Computed values

HSE06+D3(BJ) run on Sn4PtS8Se2 (P3m1), point defect Sb_Sn (site 2 of 4), 8.33% Sb doping finished: calculated gap between the highest occupied and lowest unoccupied levels = 0.000 eV
GGA-PBEsol run on Ba4Nb2O9 (P63/m), point defect Sr_Ba (site 3 of 3), 1 in every 8 substituted finished: calculated width of the largest electronic gap close to E_F = 3.707 eV, calculated gap between the highest occupied and lowest unoccupied levels = 3.707 eV
HSE06 hybrid DFT run on SrAg2SnS3Se (P1), point defect In_Sn, 1 in every 4 substituted finished: calculated width of the largest electronic gap close to E_F = 0.895 eV, calculated gap between the highest occupied and lowest unoccupied levels = 0.000 eV
r2SCAN meta-GGA run on Au5Ag2In6Sb2 (P1), point defect Sn_In (site 4 of 6), 1 in every 12 substituted finished: mean density of states in a window of roughly ±0.4 eV centred on E_F = 0.307 states/eV per atom
PET-OMat-S (machine-learned potential) run on Y3Cu3AlIn2 (Amm2) finished: G_H = 42.67 GPa, polycrystalline Young's modulus (Hill) = 107.8 GPa, Γ-point frequency of the computational cell's topmost phonon branch = 245.8 cm^-1, energy of mixing ΔE_mix (reference states: YCuIn and YCuAl, both in space group P-62m) = 2.458 meV atom⁻¹, Poisson's ratio (Hill) = 0.263, polycrystalline longitudinal sound velocity = 4.546 km s⁻¹
r2SCAN meta-GGA run on Zr3Pt4Si4 (Immm), point defect B_i^×, 33 atoms/cell finished: greatest distance moved by any host atom = 0.396 Å
PET-OMat-S (machine-learned potential) run on MoNi4 (C2/m) finished: bulk modulus B = 202 GPa
GGA-PBEsol run on Ba2MgSn6 (P-3m1), (10-10)-oriented surface, 18.0 Å thin film (remark: doubtful) finished: mean density of states in a window of roughly ±0.2 eV centred on E_F = 0.370 states/eV per atom
GGA-PBEsol run on TaMo7Ga4C4 (C2/m), pair in the close arrangement finished: mean density of states in a window of roughly ±0.4 eV centred on E_F = 0.568 states/eV per atom, E_int of the pair (< 0 for attraction) = -0.017 eV
GAM run on Al2AsSb (I-42d) (remark: doubtful) finished: average ε_∞ = 11.06, directionally averaged long-wavelength refractive index = 3.326
HISS run on YAgS2 (P-421m), (001)-oriented surface, 16.3 Å thin film (remark: doubtful: it includes the strain energy of another functional's geometry) finished: surface energy γ = 0.7 J m-2
HSE06 hybrid DFT run on Hf3FeN (Cmcm), Al substituting for Fe, 1 in 6 (remark: doubtful: it includes the strain energy of another functional's geometry) finished: substitution energy E_sub = -1.0 eV
GGA-PBEsol run on TaNbC (P3m1), (11-20)-oriented surface, 4.7 Å thin film finished: mean density of states in a window of roughly ±0.2 eV centred on E_F = 0.825 states/eV per atom
HSE06 hybrid DFT run on V5MnRu4 (P4/mmm), (101) surface, 11.5 Å film finished: work function φ = 3.8 eV
HSE06 hybrid DFT run on CoNi2B (Cmcm), (110)-oriented surface, 12.9 Å thin film (remark: doubtful) finished: work function φ = 4.6 eV
GGA-PBEsol run on Fe2Co (I4/mmm), point defect V_Fe^×, in the cobalt-rich limit, using a cell of 27 atoms finished: E_form = 2.1 eV
r²SCAN+SOC run on Sr3Ta2TiO9 (P-3m1) finished: mean density of states in a window of roughly ±0.4 eV centred on E_F = 0.234 states/eV per atom
HISS run on Zr3NbPd2, (110) film, about 10 Å thick ({110} on the underlying cubic axes), with Cu for the outermost Pd finished: mean density of states in a window of roughly ±0.2 eV centred on E_F = 0.994 states/eV per atom
mBEEF run on CsCl-type LiTl, (110)-oriented surface, 12.1 Å thin film (remark: doubtful: it includes the strain energy of another functional's geometry) finished: surface energy γ = 0.5 J m-2
DFT-LDA run on ordered Hf0.75Ti0.25Te2, 2D form (remark: doubtful) finished: work function φ = 5.1 eV
HSE06 hybrid DFT run on HfZr4CN4 (Imm2), (010) surface, 9.1 Å film (remark: doubtful: it includes the strain energy of another functional's geometry) finished: surface energy γ = 1.6 J m-2
GGA-PBEsol run on FeCoNiAu3 (Pm) finished: lattice parameter a = 3.527 Å, lattice parameter b = 4.024 Å, unit-cell edge length c = 6.186 Å, mass density = 15.09 g/cm³, average nearest-neighbor distance ⟨d_NN⟩ = 2.549 Å, mean interatomic distance between nickel and its 12 nearest neighbouring atoms = 2.739 Å
GGA-PBEsol run on TaMn, thin (110)-oriented layer, ~13 Å thick finished: lattice parameter a = 3.026 Å, lattice parameter b = 4.279 Å, average nearest-neighbor distance ⟨d_NN⟩ = 2.571 Å, geometric thickness (center to center of the outermost atoms) = 10.70 Å
PBEsol+D3 run on Cd3HgZnS5 (R3m), (11-20)-oriented surface, 6.1 Å thin film finished: calculated lowest direct bandgap = 1.838 eV
HSE06 hybrid DFT run on PtCu4, thin (001)-oriented layer, about 7 Å thick, with cobalt in place of the outermost copper finished: calculated band gap E_g = 0.0 eV
r²SCAN+SOC run on Sc3IrGa5 (P31m), neutral Ga vacancy (9-fold site), 27-atom cell finished: mean density of states in a window of roughly ±0.4 eV centred on E_F = 0.379 states/eV per atom
BLYP run on LaYZnAl (F-43m), point defect V_La^×, 32-site supercell, all Δμ = 0 relative to the elemental phases (remark: doubtful: it includes the strain energy of another functional's geometry) finished: E_form = 1.2 eV
HSE06 hybrid DFT run on IrBiS (Pca21), (100)-oriented surface, 6.1 Å thin film finished: conduction band minimum below the vacuum level = 4.1 eV
HSE03 run on Ir2Al8Ge (C2/m) finished: mean density of states in a window of roughly ±0.4 eV centred on E_F = 0.216 states/eV per atom
HSE06+D3(BJ) run on Al2Se3 (P3m1), 2D form, 2-layer slab (remark: doubtful) finished: conduction band minimum below the vacuum level = 7.0 eV
vdW-DF3-opt1 run on 1T-ZrTe2 (P-3m1), Na substituting for Zr, 1 in 9 finished: mean density of states in a window of roughly ±0.4 eV centred on E_F = 0.403 states/eV per atom
MS2 run on MgCdSSe (Pmc21) finished: calculated band gap E_g = 2.3 eV